First-principles data

According to r2SCAN+rVV10, the K_{i} defect in GeAsSe (Pnna, orthorhombic) (remark: this charge state isn't settled) has a Bader charge of the K atom (defect charge +1) of 0.78 e and a Bader charge of the K atom (defect charge -1) of 0.77 e.